r²SCAN run on Ga3BP3Bi (#38) (remark: without LO-TO splitting) finished: ω_max(Γ) = 624 cm⁻¹
GGA-PBEsol run on B5P3AsSb (R3m), +5.4% shear strain between [1-100] and [0001] (remark: without LO-TO splitting) finished: ω_max(Γ) = 797 cm⁻¹